crystal  space group  system  method  remark  result
ordered Mo0.5W2.5Si  P-4m2, #115  -  GGA-PBEsol  -  bulk modulus B 292 GPa
Cd5Zn3S3Se5  P3m1  -  r2SCAN+SOC  -  ΔEf -0.8 eV atom⁻¹
(110)-oriented MgGa5 surface  C2/m, #12  7.3 Å thick film  r²SCAN  doubtful: it includes the strain energy of another functional's geometry  specific surface energy 0.4 J m-2
(110)-oriented VPdAu surface  I4mm, #107  13.6 Å thick film  GGA-PBEsol  doubtful  calculated band gap 0.0 eV
ordered ScAs0.5Sb0.5  P63/mmc, #194  v(Sb)^{0}, 32 atoms per supercell  r²SCAN  -  average outward displacement of the defect's nearest neighbors 0.046 Å; largest displacement magnitude among host-lattice atoms 0.046 Å
TaMo2S6  Cm, #8  -  rVV10  -  density of states N(E) averaged over approximately EF ± 0.2 eV 0.319 states/eV per atom; modulus of rigidity (Hill average) 34.72 GPa; Hill-averaged Young's modulus 86.58 GPa; ν_VRH 0.247
RhPt  I41/amd  neutral Pt-on-Rh antisite, 32-atom cell, Pt-rich  HSE  doubtful: it includes the strain energy of another functional's geometry  E_form 0.0 eV
SrAu4CuGa2  R-3m, #166  Li(Cu), substituted fraction x = 1/4  r²SCAN  -  substitution energy -1.2 eV
SbSeCl  P21/m, #11  Se(Sb)^{0}, 24 atoms per supercell  TASK  -  total spin moment per cell 0.992 μB; largest atomic spin magnetic moment 0.293 μB
Sc3TiN4  Cmmm, #65  H(N) (next to 5 Sc and 1 Ti), substituted fraction x = 1/16  OFR2  -  density of states N(E) averaged over approximately EF ± 0.4 eV 0.241 states/eV per atom
In4GaAs5  I4/m  -  r²SCAN  -  cell volume per atom 22 A^3/atom
(110)-oriented Sc2PdAu surface  P4/mmm, #123  4.7 Å thick film  r2SCAN+SOC  -  specific surface energy 1.2 J m-2
Ba2Ca3Ag2  C2/m, #12  -  mBEEF  doubtful: it includes the strain energy of another functional's geometry  ΔEf -0.2 eV atom⁻¹
AgAuS2  P21/c, #14  v(Au)^{0}, 32 atoms per supercell  vdW-DF3-opt1  -  calculated gap between the highest occupied and lowest unoccupied levels 0.000 eV
(10-10)-oriented Zr2MoB6 surface  P6/mmm, #191  18.6 Å thick film  GGA-PBEsol  -  work function 4.2 eV
Y2VAsO8  I-4, #82  -  PET-MAD-S 1.6 (machine-learned potential)  -  transverse wave speed cT in a polycrystalline solid 3.722 km s⁻¹; elastic Debye temperature θD 544.4 K
Tl2TcF6  P-3m1, #164  Cd(Tl), substituted fraction x = 1/6  r²SCAN  -  change in cell volume per atom 1.423 %
Ti6Al3C2N  P6322  -  PET-OMat-S (machine-learned potential)  -  bulk modulus B 136 GPa
InBiO2  P63/mmc  -  HSE  -  density of states N(E) averaged over approximately EF ± 0.2 eV 0.123 states/eV per atom
V3Fe  Pm-3n, #223  Al(Fe), substituted fraction x = 1/8  GGA-PBEsol  -  density of states N(E) averaged over approximately EF ± 0.4 eV 0.890 states/eV per atom
Pd3Ni4  R3m, #160  Mn(Ni) (site 4 of 4), 25% Mn doping  GGA-PBEsol  doubtful  density of states N(E) averaged over approximately EF ± 0.4 eV 1.483 states/eV per atom; total spin moment per cell 6.513 μB; largest atomic spin magnetic moment 3.287 μB
(110)-oriented RuRhAlSi surface  F-43m, #216  6.2 Å thick film  HSE12s  doubtful: it includes the strain energy of another functional's geometry  specific surface energy 2.0 J m-2
K3F2Br  Immm, #71  -  DFT-LDA  -  calculated lowest direct bandgap 4.202 eV
AuAg3In  R3m, #160  Pb(In), substituted fraction x = 1/7  BEEF-vdW  doubtful: it includes the strain energy of another functional's geometry  substitution energy 0.3 eV
Mg2ScBiO6  R3  Hf substituting for Sc, 1 in 7  SevenNet-l3i5 (machine-learned potential)  -  substitution energy -1.5 eV
CaOCl  C2/m, #12  free-standing 2D crystal, N = 2 layers  r2SCAN+D3(BJ)  -  electron affinity (EA) 4.2 eV
(010)-oriented InGaAl3Sb5 surface  Cm, #8  8.8 Å thick film  HSE  -  electron affinity (EA) 3.8 eV
K2AgAuZrTe4  C222, #21  -  HSE  -  calculated band gap 2.0 eV
YInSnBr6  P312, #149  -  r²SCAN  -  bulk modulus B 15 GPa
(110)-oriented MgZrN2 surface  I41/amd, #141  11.0 Å thick film  DFT-LDA  -  electron affinity (EA) 3.4 eV
Mg4Co  C2/c, #15  -  GGA-PBEsol  -  density of states N(E) averaged over approximately EF ± 0.4 eV 0.575 states/eV per atom; spin polarisation of the electronic states near the Fermi level -32.38 %; largest atomic spin magnetic moment 1.016 μB
LaYCu2O4  P-3m1  F substituting for O (site 2 of 2), 1 in 16  DD-r2SCANH  -  calculated largest energy gap near the Fermi level 2.529 eV; calculated gap between the highest occupied and lowest unoccupied levels 0.828 eV; total spin moment per cell 1 μB; largest atomic spin magnetic moment 0.239 μB